DFT results

According to HSE06 hybrid DFT, an O vacancy with added 2 H near the interface of SiO2 on Si0.5Ge0.5(001) strained to Si (at a depth of 0.3 Å in the Si0.5Ge0.5 from interface 1) (remark: one site in one model; this method missed its lab check) has an isotropic 29Si hyperfine splitting constant of the atom bearing the most spin density, in the +1 charge state of -450.9 MHz.
At the HSE06 hybrid DFT level, an O vacancy near the interface of SiO2 on the polar faces of 4H-SiC (model 3) (2.3 Å into the amorphous SiO2 from interface 2, the C face, (000-1), of 4H-SiC against SiO2, at a site bonded to 2 Si) (remark: one site in one model; this method missed its lab check) shows an isotropic 29Si hyperfine splitting constant of the atom bearing the most spin density, in the +1 charge state of -892.6 MHz.